Benchmark for AgGaSe2 (I-42d)

### Lattice thermal conductivity at 300 K
| source | value | notes |
|---|---|---|
| Boltzmann equation in PET-MAD, on a structure that the potential relaxed and DFT didn't, by the Boltzmann equation in a learned potential | 0.91 W/(m K) | calculated |
| lab | 0.011 W/(cm K), or 1.1 W/(m K) | thermal conductivity, chalcopyrite, single crystal |
| lab | 1 W/(m K) | thermal conductivity, chalcopyrite |